Computed values

compound	space group	functional	long-time d-shell moment in the paramagnet (maximum over sites) [μ_B]	highest instantaneous on-site magnetic moment of the d electrons [μ_B]	mass enhancement m*/m
Ru2Mo	I4/mmm, tetragonal	PBEsol+DMFT	0.143	1.769	1.196